First-principles data

[DFT-r2SCAN] Al-site Cl at the [001] symmetric tilt Σ5 (210) boundary in the L1₂ intermetallic Al3Sc, on the most open Al site of the GB, 1 solute/1.12 nm² (remark: not checked against measurements): impurity segregation energy with respect to a substitutional lattice site in bulk Al3Sc (negative if bound) = -1.05 eV